Simulation summary

FeB₂ [Pnma] by PET-OMAD-S (machine-learned potential) => average lattice thermal conductivity at 300 K 45.37 W/(m K), isotopically pure lattice thermal conductivity κ_pure at 300 K, averaged over x, y and z 47.04 W/(m K)
TiTa₂Mo [Immm] by PBEsol => electronic DOS in a window of about ±0.4 eV centered on the Fermi energy 1.159 states/eV per atom
MgCd₂S₂Te [P3m1], +3% biaxial strain in the (0001) plane by GLLB-SC => calculated lowest direct bandgap 1.187 eV
Ag₂GeSiS₄ [Fmm2] by r2SCAN => average volume per atom 21.5 Å³/atom